[r²SCAN+rVV10] I-4 ZnGa2Se4(001) on Fm-3m SrO(100), fit 2: ideal work of separation = 1.10 J/m2, shortest nearest-neighbour distance across the interface = 1.79 angstrom, interfacial dipole shift = 2.83 eV
[r²SCAN+rVV10 with HSE06 band edges] PtTe2 on PdSe2 (remark: this method failed a lab check: barrier for holes): ΔEv (PdSe2 relative to PtTe2) = -1.32 eV
[r²SCAN+rVV10] SiB3(100)/KCl(100) junction: ideal work of separation = 0.437 J/m2, shortest nearest-neighbour distance across the interface = 1.94 angstrom, interfacial dipole shift = 2.66 eV
[r²SCAN with HSE06 band edges] Os3Sr on amorphous ZrO2 (remark: a learned potential made the glass; doubtful): barrier height ΦBp = 4.34 eV
[r²SCAN+rVV10] Pbcn AlTaO4(010) on P42/mnm MgF2(100), fit 2: ideal work of separation = 0.948 J/m2, shortest nearest-neighbour distance across the interface = 1.81 angstrom, interfacial dipole shift = -0.667 eV
[r²SCAN+rVV10 with HSE06 band edges] Pd3S(001)/PrBr3(10-10) stack (remark: this method failed a lab check: a barrier's change between two metals on one substrate; 4f levels left out): barrier height ΦBn = 1.39 eV, barrier height ΦBp = 2.92 eV
[r²SCAN+rVV10] GaF3(01-12)/ScTaO4(010) junction: ideal work of separation = 1.26 J/m2, shortest nearest-neighbour distance across the interface = 1.94 angstrom, interfacial dipole shift = 2.66 eV
[HSE06 with spin–orbit coupling] In0.0625Al0.3125Ga0.625Sb/AlSb on GaSb(110): ΔEc (AlSb relative to In0.0625Al0.3125Ga0.625Sb) = 0.164 eV, ΔEv (In0.0625Al0.3125Ga0.625Sb relative to AlSb) = 0.323 eV, computed bandgap of In0.0625Al0.3125Ga0.625Sb = 0.946 eV, computed bandgap of AlSb = 1.43 eV
[r²SCAN+rVV10] BLG (remark: this method failed a lab check: work of separation): W_sep = 0.316 J/m2
[r²SCAN+rVV10] MgAg(100)/Ta3I7(001) junction: shortest nearest-neighbour distance across the interface = 2.83 angstrom, interfacial dipole shift = -1.39 eV
[HSE06 with spin–orbit coupling] Ge/Si0.25Ge0.71875Sn0.03125 on Ge(001): ΔEc (Si0.25Ge0.71875Sn0.03125 relative to Ge) = -0.0287 eV, ΔEv (Ge relative to Si0.25Ge0.71875Sn0.03125) = 0.122 eV, computed bandgap of Ge = 0.716 eV, computed bandgap of Si0.25Ge0.71875Sn0.03125 = 0.809 eV
[r²SCAN+rVV10] Ti5Si3(10-10)/Bi4Ge3O12(110) junction (remark: this method failed a lab check: work of separation): ideal work of separation = 3.44 J/m2